DFT results

Formula	Symmetry	Case	Functional	Result
CdZn3Se3Te	P3m1	-	HISS	calculated band gap 1.04 eV
ordered Zr0.5Ti0.5S2	P2/m	sheet, 1L	r2SCAN	CBM depth below vacuum 5.70 eV
Pd4NiCuSn2	Pmmm	-	PBEsol	mean density of states in a window of roughly ±0.4 eV centred on E_F 0.389 states/eV per atom
SrAg2SbAs (100) surface	P4/nmm	film 4.6 angstroms in thickness	PBEsol	calculated band gap 0.00 eV